With RPBE//rev-vdW-DF2, we obtain for CO<sub>2</sub>* on Si-terminated tetragonal MoSi<sub>2</sub>(112) with O* preadsorbed at 7.3 nm⁻² (surface cell area 1.24 nm²) (remark: the same calculation in rev-vdW-DF2 missed its lab check on clean surfaces; the surface itself rearranges; the layer rearranges into a lower form than its reference; the layer has a lower arrangement that the search missed; may include a further rebuilding of the surface) an adsorption energy (negative if bound) of -0.96 eV and a change in adsorption energy from the clean surface (positive if weaker) of -0.85 eV.
With transition-state theory on optB88-vdW//r²SCAN+rVV10, we obtain for tricarbonyl(1,3-cyclohexadiene)ruthenium adsorbed on a full inhibitor layer of acetylacetone (enol) (bound by Hacac → C5H7O2* + ½ H2; 3.4 per nm²) on bare (100) face of TiN (at a gas pressure of 10 Pa, in a 1.78 nm² simulation cell) (remark: not checked against measurements; its electronic state is in doubt; with estimated vibrations) a log10 of the equilibrium fractional coverage by the intact molecule, ignoring reactions (250 °C) of -8.5.
Calculations on thermal ALD of Ni2Si on Ni-terminated δ-Ni2Si(100) (axes b < a < c) from NiCp2, then SiCl4, then H2 (doses: 10 Pa for 2 s then 100 Pa for 10 s then 100 Pa for 10 s, with 5 s purges) with a mean-field microkinetic model on optB88-vdW//rev-vdW-DF2 (worse than guessing on published processes) (remark: this model missed its lab check; the model has no sink for the precursor's carbon, so any that stays limits growth; a dose's limit may be the assumed depth at some temperatures) yield a lowest temperature of the ALD window (scanned from 50 to 400 °C) of 150 °C.
With DFT-r2SCAN, we obtain for F on O's site in amorphous In-Ga-Zn oxide (In:Ga:Zn = 5:1:6) (mean over sites, Fermi level at the conduction band minimum, against ½F2 and ½O2) (remark: a learned potential made the glass; not checked against measurements; some sites trap no further electrons) a formation energy (charge +1) of -1.50 eV.